Simulation summary

B2GP-PLYP-D3(BJ)//ωB97X-D3(BJ) run on gas-phase ion-pair formation e⁻ + SiF3(hfac) → SiF3⁺ + hfac⁻ + e⁻, hfac: hexafluoroacetylacetonato (remark: not checked against measurements) finished: Eth (thermochemical, 0 K) = 9.69 eV